Calculated properties

According to r²SCAN, cubic gallium antimonide (GaSb) [No. 216] (triaxial tension, σ$_{1}$ = σ$_{2}$ = σ$_{3}$) has a Ga-Sb bond length (most elongated bond) at an average linear strain of 10% of 2.922 angstrom, a Ga-Sb bond length (most elongated bond) at an average linear strain of 12% of 2.975 angstrom, a Ga-Sb bond length (most elongated bond) at an average linear strain of 14% of 3.029 angstrom, a Ga-Sb bond length (most elongated bond) at an average linear strain of 16% of 3.082 angstrom and a Ga-Sb bond length (most elongated bond) at an average linear strain of 18% of 3.135 angstrom.